Calculations on Na3Cd2OsO6 (space group C2/m) with r2SCAN meta-GGA yield a field gradient Vzz (Cd) of 6.75 ×10²¹ V/m² and a field gradient's asymmetry (Cd) of 0.27.
With r2SCAN meta-GGA, we obtain for La3RuAg2 (space group Immm) a plasma frequency of 3.42 eV, a rms Fermi velocity of 4.30 ×10⁵ m/s, a resistivity times mean free path of 19.4 ×10⁻¹⁶ Ω m², a lowest plasma frequency of 3.28 eV, a highest plasma frequency of 3.59 eV and a resistivity times mean free path along best axis of 17.5 ×10⁻¹⁶ Ω m².
Calculations on Rb3Ac2ScS6 (space group C2/m) with r²SCAN+rVV10 yield an electrons per atom (filled shells, Rb 4p) of 6.0, a band centre from the valence band top (filled shells, Rb 4p) of -9.97 eV, an electrons per atom (filled shells, Sc 3d) of 1.5, an electrons per atom (filled shells, Ac 6d) of 1.8, an electrons per atom (filled shells, Ac 5f) of 0.5 and a band centre from the valence band top (filled shells, Ac 5f) of -2.13 eV.
Calculations on Rh4ZnAl3 (space group Pmmm) with r2SCAN meta-GGA yield a formation energy of -1.03 eV/atom.
With r²SCAN+U shifted to the HSE06 gap, we obtain for NaBiCoF6 (space group P-31c) an onset of direct absorption at 1 per μm of 5.49 eV, a calculated onset above band gap of 0.54 eV, an onset of direct absorption at 10 per μm of 6.20 eV, a direct absorption at 589 nm of 0.00 per μm and an efficiency of an ideal solar cell 0.5 μm thick by direct absorption of 0.0 %.
With r2SCAN meta-GGA, we obtain for Pt2RhSn (space group P4/mmm) a volume of 15.8 Å³/atom.
With r2SCAN meta-GGA, we obtain for CsLiRuF6 (space group P312) an electron density of states mass of 25 m_e, an effective density of conduction states at 300 K of 3.2e+21 per cm³, a distance to the next conduction band of its spin of 0.00 eV, a distance to the conduction bottom of the other spin of 1.77 eV, a hole density of states mass of 20 m_e and an effective density of valence states at 300 K of 2.2e+21 per cm³.
Calculations on NaBaScSi2O7 (space group P2_1/m) with r2SCAN meta-GGA yield an elastic constant (C44) of 30.3 GPa, an elastic constant (C55) of 57.9 GPa, an elastic constant (C66) of 52.2 GPa, an elastic constant (C15) of -18.2 GPa, an elastic constant (C25) of 2.9 GPa and an elastic constant (C35) of 1.6 GPa.
With r2SCAN meta-GGA, we obtain for Ca3Ag3Au (space group R-3) a resistivity times mean free path along worst axis of 22.6 ×10⁻¹⁶ Ω m².
Calculations on La4Co3MnO12 (space group P-1) with r²SCAN+U yield an electron mass (at 4° from c) of 1.1 m_e, an electron mass (along b) of 1.5 m_e and an electron mass (at 4° from the normal to the bc plane) of 5.1 m_e.
Calculations on SrIrPdGa2 (space group P4/nmm) with r2SCAN meta-GGA yield a nearest neighbours (Ir–Ga) of 2.48 Å, a nearest neighbours (Pd–Ga) of 2.54 Å and a nearest neighbours (Sr–Ir) of 3.33 Å.
With r2SCAN meta-GGA, we obtain for ordered WMnFeGa0.5Al0.5 (space group P-4m2) an electrons per atom (filled shells, Ga 4s) of 1.2, a band centre from the Fermi level (filled shells, Ga 4s) of -7.97 eV, an electrons per atom (filled shells, Ga 4p) of 2.7, a band centre from the Fermi level (filled shells, Ga 4p) of -3.88 eV, an electrons per atom (filled shells, Al 3p) of 2.6 and a band centre from the Fermi level (filled shells, Al 3p) of -3.74 eV.
Calculations on Y5CoAg2 (space group Pbam) with r2SCAN meta-GGA yield a volume of 26.0 Å³/atom.
With r2SCAN meta-GGA, we obtain for Ag5Zn2Sn (space group Immm) a resistivity times mean free path along worst axis of 12.4 ×10⁻¹⁶ Ω m².
With r2SCAN meta-GGA, we obtain for ordered Hf0.5Zr1.5CSe (space group P3m1) (remark: metallic, and in good metals electrons carry most of the heat) a bulk over shear modulus of 1.43, a longitudinal sound speed of 6.22 km/s, a transverse sound speed of 3.74 km/s, a mean sound speed of 4.14 km/s, a Debye temperature of 485 K and a minimum lattice thermal conductivity of 1.2 W/(m K).
With HSE06 hybrid DFT, we obtain for NiSi(BO3)2 (space group R-3) a calculated least direct gap of 5.93 eV.